We ran r2SCAN meta-GGA on the bcc Mo(110) / CsCl-type RuSi(110) junction (listed from the bottom up, matched at 11:6 surface cells, strained by up to 1.8%, each crystal's close-packed rows turned from the last one's by 9°) (remark: this method missed its lab check; an idealized interface) and found that its Wad (RuSi on Mo) is 3.88 J/m2.
When the Si-terminated fluorite NiSi2(111) / 7 atomic planes of Ta-terminated rock-salt TaN(111) / Si-terminated fluorite NiSi2(111) junction (listed from the bottom up, matched at 3:4:3 surface cells, strained by up to 3%, each crystal's close-packed rows turned from the last one's by 30° then 30°, the two leads aligned) is calculated with DFT (PBEsol) (remark: the same calculation in r2SCAN missed its lab check; an idealized interface), the work of adhesion at the upper TaN/NiSi2 interface is 3.60 J/m2.